Calculated properties

Q: What does r2SCAN meta-GGA give for LaCuTe₂ (lanthanum copper telluride) (space group Pnma)?
A: The r2SCAN-calculated ε_inf is 11.56.

Q: What does RPBE give for the (101̄2) surface plane of Sm-Pd-Pb compound SmPd₂Pb (space group P6₃/mmc)?
A: The carbon adsorption energy calculated with the RPBE functional is 2.95 eV, the adsorption energy of CH₃ calculated with the RPBE functional is 0.74 eV and the E_ads(C) − E_ads(CH₃) (RPBE) is 2.20 eV.

Q: What does r2SCAN meta-GGA give for the Ca₁₃Pb₂Ti₁₅Tc₂O₄₈(010) surface (space group P1) (remark: may be polar)?
A: The surface energy γ is 1.07 J/m2.

Task: estimate the r2SCAN meta-GGA result for the (111̄) surface plane of Fe-Ga compound Fe₃Ga₄ (space group C2/m).
Answer: E_vac − E_F 4.10 eV